180° domain wall on the (010) plane of Pca2_1 Zr0.821Ce0.179O2, opposite tetragonal pattern on the two sides, polar layers in registry, local Pbca structure, one random alloy configuration, 168-site supercell by PBEsol on r²SCAN+rVV10 geometries (remark: not checked against measurements) -> wall energy -10 mJ/m²